First-principles data

BaMnWO₆ [P312], (11-20) surface plane, 7.6 Å film by DFT (r2SCAN) -> magnetic moment per atom 0.33 μB/atom